First-principles data

Within DFT-r2SCAN, monoclinic CuAl5Se8 in C2, monoclinic (at 300 K) is found to have a frequency below which heat is carried (50%) of 36 cm-1 and a frequency below which heat is carried (90%) of 73 cm-1.

triclinic SrVF6 in P-1, triclinic was studied in r2SCAN+U and HSE06, where its static permittivity equals 12.3.

Within PBEsol on HSE06 bands + SOC, hole transport in cubic ordered In0.875Al0.125P in F-43m, cubic is found to have a density of states mass of all valleys at 300 K of 1.0 m_e, an effective density of states at 300 K of 2.6 ×10¹⁹ per cm³, a modelled Seebeck coefficient at 1e18 per cm3 at 300 K of 460 μV/K, a modelled highest power factor at 300 K of 21 μW/(cm K²), an electronic permittivity of 9.00 and a static permittivity of 11.8.

Within DFT-r2SCAN, rhombohedral Ca3SF3 in R-3, rhombohedral (at 600 K) is found to have a lattice thermal conductivity within one 100 nm grain (a) of 1.9 W/(m K), a lattice thermal conductivity within one 100 nm grain (b) of 1.9 W/(m K) and a lattice thermal conductivity within one 100 nm grain (c) of 2.2 W/(m K).

MnPtTeO6 in P-31c (at 300 K) was studied in r2SCAN+U, where its median speed (heat carriers along the best direction) equals 2.4 km/s and its median lifetime (heat carriers along the best direction) equals 17 ps.

Within r2SCAN+U, Al2CrO5 in C2/c is found to have an isochoric specific heat at 298 K of 0.708 J/(g K).

Within HSE06 + SOC, tetragonal Hf2ZrPd4Sb4 in I-42m, tetragonal is found to have a undoped Seebeck coefficient with scattering by density of states (600 K) of -171 μV/K and a undoped Seebeck coefficient with scattering by density of states (900 K) of -87 μV/K.

Within r2SCAN+U, rhombohedral MgNiCo3O8 in R-3m, rhombohedral (at 300 K) is found to have a frequency below which heat is carried in 100 nm grains (50%) of 119 cm-1 and a frequency below which heat is carried in 100 nm grains (90%) of 290 cm-1.

monoclinic Cu2Al2Te3Se in C2, monoclinic was studied in r2SCAN+rVV10, where its isochoric specific heat at 298 K equals 0.290 J/(g K).

Within r2SCAN + SOC, hole transport in tetragonal Ba2WS5 in I4mm, tetragonal (remark: The undoped crystal's own electrons and holes change the coefficient by 10 μV/K or more up to 10¹⁸ per cm³ at 600 K and up to 10¹⁹ at 900 K, and the second set's often at heavier doping and lower temperature too. Those values hang on the gap, and on giving electrons and holes the same relaxation time. r2SCAN usually makes a gap too narrow. HSE06 gives these bands a gap of 1.20 eV) is found to have a Seebeck coefficient at 300 K (doping 1e+18 per cm³) of 492 μV/K, a Seebeck coefficient at 300 K (doping 1e+19 per cm³) of 297 μV/K, a Seebeck coefficient at 300 K (doping 1e+20 per cm³) of 128 μV/K and a Seebeck coefficient at 300 K (doping 1e+21 per cm³) of 48 μV/K.

Mobile electrons in tetragonal Hf2Pd2AlBi in I-42d, tetragonal was studied in HSE06 + SOC, where its Seebeck coefficient at 300 K (doping 1e+18 per cm³) equals -429 μV/K, its Seebeck coefficient at 300 K (doping 1e+19 per cm³) equals -241 μV/K, its Seebeck coefficient at 300 K (doping 1e+20 per cm³) equals -122 μV/K and its Seebeck coefficient at 300 K (doping 1e+21 per cm³) equals -36 μV/K.

Within r2SCAN+rVV10, monoclinic CsRbWS4 in P2_1/m, monoclinic is found to have a rms displacement at 298 K (Cs, a) of 0.199 Å, a rms displacement at 298 K (Cs, b) of 0.160 Å, a rms displacement at 298 K (Cs, c) of 0.152 Å, a rms displacement at 298 K (Rb, a) of 0.142 Å, a rms displacement at 298 K (Rb, b) of 0.186 Å and a rms displacement at 298 K (Rb, c) of 0.167 Å.